Simulation summary

2H-GaSb, in the unit cell of AlSb by GGA-PBE → average nearest-neighbor distance ⟨dNN⟩ 2.691 Å, mean distance between the gallium site and the 4 closest atoms 2.693 Å
VSe₂, two-dimensional crystal, in the unit cell of NbSe₂ by GGA-PBE → average nearest-neighbor distance ⟨dNN⟩ 2.522 Å, separation of the outermost nuclei along the surface normal 3.051 Å, mean distance between the vanadium site and the 6 closest atoms 2.522 Å
Zr₂Nb₆C₃N₅ (P3m1), (0001)-plane biaxial strain: +3%, cell clamped out of plane by GGA-PBE → average nearest-neighbor distance ⟨dNN⟩ 2.306 Å, shortest Nb–neighbor distance in the first coordination shell 2.278 Å, first-shell Nb bond distance (max.) 2.341 Å
AlNbAs₂Br₂, two-dimensional crystal, biaxially strained in plane by +1.6% by GGA-PBEsol → average nearest-neighbor distance ⟨dNN⟩ 2.530 Å, separation of the outermost nuclei along the surface normal 3.284 Å, shortest Br–neighbor distance in the first coordination shell 2.629 Å, first-shell Br bond distance (max.) 2.872 Å
Re₂Se₃Te, two-dimensional crystal by GGA-PBE → average nearest-neighbor distance ⟨dNN⟩ 2.553 Å, separation of the outermost nuclei along the surface normal 3.688 Å, unit-cell parameter a 3.218 Å, lattice parameter b 6.052 Å, mean distance between the rhenium site and the 6 closest atoms 2.599 Å
LaPd5 (P6/mmm), +3% biaxial strain in the (0001) plane, other dimensions held by r2SCAN meta-GGA → average nearest-neighbor distance ⟨dNN⟩ 2.817 Å, shortest Pd–neighbor distance in the first coordination shell 2.745 Å, first-shell Pd bond distance (max.) 2.754 Å
Ba₂LaAg₅Se₆ (C2/m), in the unit cell of Ba₂LaAg₅S₆ by GGA-PBEsol → average nearest-neighbor distance ⟨dNN⟩ 2.640 Å, mean distance between the Se site and its first-shell neighbors 2.722 Å
ScNiO₃ (R3), in the unit cell of GaNiO₃ by GGA-PBEsol (remark: doubtful) → average nearest-neighbor distance ⟨dNN⟩ 1.904 Å, mean distance between the scandium site and the 6 closest atoms 2.065 Å